{"compound": "monoclinic NaMn2Br6", "space_group": "C2", "method": "DFT-r2SCAN", "ρ_calc [g/cm3]": 4.31, "E_coh per atom [eV/atom]": 2.87, "density of states at the Fermi level [per eV per atom]": 0.24}
{"compound": "orthorhombic LiMoF4", "space_group": "Pbcn", "method": "r2SCAN+U", "largest local moment [μ_B]": 1.70, "net magnetization [T]": 0.00, "min(E_non-FM) − EFM [meV per magnetic atom]": -1}